Ga$_3$Al$_3$P$_4$Bi$_2$ in Pmm2, on the lattice of Ga3Al3P4Sb2 by TASK → theoretical E$_{gap}$ 0.97 eV
Ti3Nb3Ir2 in R32 by HSEsol+SOC → theoretical E$_{gap}$ 0.00 eV
Mg$_2$CuInSe$_4$ in I$\bar{4}$2m by GW (G0W0 from HSE06) → theoretical E$_{gap}$ 1.99 eV
CaCuN in P4$_2$/mmc by WC → theoretical E$_{gap}$ 0.26 eV
Ti2SbP in P63/mmc, on the lattice of Zr2SbP by LDA → theoretical E$_{gap}$ 0.00 eV
Cs$_2$PdH$_6$ in Fm$\bar{3}$m by GGA-PBEsol → theoretical E$_{gap}$ 3.32 eV
AgBC$_4$N$_4$ in P$\bar{4}$3m by HSE → theoretical E$_{gap}$ 6.07 eV
Y$_4$Te$_3$SeS$_3$ in C2 by r²SCAN+SOC → theoretical E$_{gap}$ 1.64 eV
CdZn$_3$Se$_3$Te in Pmm2 by HISS → theoretical E$_{gap}$ 2.16 eV
L21 ScCu$_2$In, +2% biaxial strain in the (001) plane by r²SCAN → theoretical E$_{gap}$ 0.00 eV
Cu$_2$SnS$_3$ in Imm2 by HSE12 → theoretical E$_{gap}$ 0.99 eV
MgCdSeS in P1 by r²SCAN → theoretical E$_{gap}$ 2.01 eV